Task: estimate the r²SCAN result for BaCaBiSbO6 in P222.
Answer: abs(C_Q) for Sb 18.5 MHz and highest ν_NQR(Sb) 4.94 MHz

Task: estimate the r2SCAN+rVV10 result for C6H3N2SBr in P-1.
Answer: abs(C_Q) for Br 560 MHz and highest ν_NQR(Br) 281 MHz

Task: estimate the r2SCAN+U result for the lithium iron chromium oxide Li2FeCrO4 in P-1.
Answer: average electron effective mass 14.00 m0

Q: What does r²SCAN give for the lithium platinum oxide Li5PtO5 in C2/m?
A: The Curie point temperature is 138 K, the mean-field ordering temperature is 336 K, the Weiss temperature is 336 K and the bandwidth of the spin-wave dispersion is 382 meV.